Computed values

Ba1 Ni2 P2 Sr1 in P-3m1; r²SCAN; interband ε2 (3 eV) 4.3; interband ε2 (5 eV) 5.8
B1 Ga2 Ru3 Sc3 in P-62m; r²SCAN; interband ε2 (0.5 eV) 38; interband ε2 (0.75 eV) 16; interband ε2 (1 eV) 19; interband ε2 (1.25 eV) 20; interband ε2 (1.5 eV) 29; interband ε2 (2 eV) 21
B1 P1 Ta4 in P4/mcc; r²SCAN; interband ε2 (3 eV) 17; interband ε2 (5 eV) 12
La2Rh4Ga3Al in P-4m2; r²SCAN; interband ε2 (3 eV) 13; interband ε2 (5 eV) 5.5
Ni4 Sr1 Zn8 in I4/mmm; r²SCAN; interband ε2 (3 eV) 16; interband ε2 (5 eV) 4.7
Cu7 Si2 in P-3m1; r²SCAN; interband ε2 (0.5 eV) 37; interband ε2 (0.75 eV) 18; interband ε2 (1 eV) 11; interband ε2 (1.25 eV) 5.8; interband ε2 (1.5 eV) 4.1; interband ε2 (2 eV) 6.2
Mo1 Nb2 Ti1 in P4/mmm; r²SCAN; interband ε2 (0.5 eV) 135; interband ε2 (0.75 eV) 57; interband ε2 (1 eV) 30; interband ε2 (1.25 eV) 24; interband ε2 (1.5 eV) 27; interband ε2 (2 eV) 24
Ge2 Ir1 Rh1 in Pmn2_1; r²SCAN; interband ε2 (3 eV) 13; interband ε2 (5 eV) 12
In2 Li1 Mg1 Pd2 in P-3m1; r²SCAN; interband ε2 (0.5 eV) 21; interband ε2 (0.75 eV) 20; interband ε2 (1 eV) 35; interband ε2 (1.25 eV) 37; interband ε2 (1.5 eV) 18; interband ε2 (2 eV) 7.2
Gd1 Mg2 in Fd-3m; r²SCAN; interband ε2 (0.5 eV) 86; interband ε2 (0.75 eV) 52; interband ε2 (1 eV) 39; interband ε2 (1.25 eV) 28; interband ε2 (1.5 eV) 22; interband ε2 (2 eV) 13
La3 Pt1 Rh1 in P2_1/m; r²SCAN; interband ε2 (0.5 eV) 67; interband ε2 (0.75 eV) 49; interband ε2 (1 eV) 37; interband ε2 (1.25 eV) 32; interband ε2 (1.5 eV) 24; interband ε2 (2 eV) 15
Ta3Nb4Rh in P4/mmm; r²SCAN; interband ε2 (0.5 eV) 115; interband ε2 (0.75 eV) 72; interband ε2 (1 eV) 54; interband ε2 (1.25 eV) 48; interband ε2 (1.5 eV) 32; interband ε2 (2 eV) 22
χ-phase Zr5Re24; r²SCAN; interband ε2 (0.5 eV) 86; interband ε2 (0.75 eV) 53; interband ε2 (1 eV) 51; interband ε2 (1.25 eV) 40; interband ε2 (1.5 eV) 35; interband ε2 (2 eV) 40
MnFeIr2 in P4/mmm; r²SCAN; interband ε2 (0.5 eV) 31; interband ε2 (0.75 eV) 33; interband ε2 (1 eV) 41; interband ε2 (1.25 eV) 41; interband ε2 (1.5 eV) 42; interband ε2 (2 eV) 50
F12 Hg6 Na1 in R-3; r²SCAN; interband ε2 (0.5 eV) 5.7; interband ε2 (0.75 eV) 1.7; interband ε2 (1 eV) 0.69; interband ε2 (1.25 eV) 0.30; interband ε2 (1.5 eV) 0.18; interband ε2 (2 eV) 0.10
Hf1 Ir1 Sc1 in Pnma; r²SCAN; interband ε2 (0.5 eV) 54; interband ε2 (0.75 eV) 29; interband ε2 (1 eV) 20; interband ε2 (1.25 eV) 18; interband ε2 (1.5 eV) 18; interband ε2 (2 eV) 17
La1 Sb6 Sc5 in C2/m; r2SCAN+rVV10; interband ε2 (3 eV) 13; interband ε2 (5 eV) 8.5
As2 Mg1 Pd6 in C2/m; r²SCAN; interband ε2 (0.5 eV) 81; interband ε2 (0.75 eV) 54; interband ε2 (1 eV) 42; interband ε2 (1.25 eV) 27; interband ε2 (1.5 eV) 18; interband ε2 (2 eV) 13
Ag2 Ba4 Zn1 in I4/mmm; r²SCAN; interband ε2 (0.5 eV) 44; interband ε2 (0.75 eV) 34; interband ε2 (1 eV) 15; interband ε2 (1.25 eV) 12; interband ε2 (1.5 eV) 9.4; interband ε2 (2 eV) 4.9
Cu2Ag3Zn7 in P2/m; r²SCAN; interband ε2 (3 eV) 10; interband ε2 (5 eV) 3.3
Ba1 In1 Pd1 Si2 in I4mm; r²SCAN; interband ε2 (0.5 eV) 131; interband ε2 (0.75 eV) 80; interband ε2 (1 eV) 42; interband ε2 (1.25 eV) 23; interband ε2 (1.5 eV) 13; interband ε2 (2 eV) 9.1
La2MgAu4Sn in P-3m1; r²SCAN; interband ε2 (3 eV) 9.4; interband ε2 (5 eV) 7.3
Cu4 Sr1 Zn8 in I4/mmm; r²SCAN; interband ε2 (3 eV) 10; interband ε2 (5 eV) 4.4
Ag1 Se8 Sn4 in R-3m; r2SCAN+rVV10; interband ε2 (3 eV) 6.1; interband ε2 (5 eV) 12
Bi1 Mg5 Sn4 in P4/mmm; r²SCAN; interband ε2 (3 eV) 17; interband ε2 (5 eV) 3.0
β-MoB in Cmcm; r²SCAN; interband ε2 (3 eV) 12; interband ε2 (5 eV) 19
YMg2Pd2 in I4/mmm; r²SCAN; interband ε2 (3 eV) 7.3; interband ε2 (5 eV) 4.8
LaPdBi in P63mc; r2SCAN+rVV10; interband ε2 (3 eV) 14; interband ε2 (5 eV) 12
double hexagonal close-packed Y; r²SCAN; interband ε2 (0.5 eV) 46; interband ε2 (0.75 eV) 30; interband ε2 (1 eV) 28; interband ε2 (1.25 eV) 24; interband ε2 (1.5 eV) 22; interband ε2 (2 eV) 16
In7 Pt2 Sc1 in I4/mmm; r²SCAN; interband ε2 (3 eV) 12; interband ε2 (5 eV) 4.8
LuAlB4 in Cmmm; r²SCAN; interband ε2 (3 eV) 10; interband ε2 (5 eV) 10
Ni2 Sc1 Si2 in P4/nmm; r²SCAN; interband ε2 (0.5 eV) 36; interband ε2 (0.75 eV) 29; interband ε2 (1 eV) 26; interband ε2 (1.25 eV) 20; interband ε2 (1.5 eV) 13; interband ε2 (2 eV) 13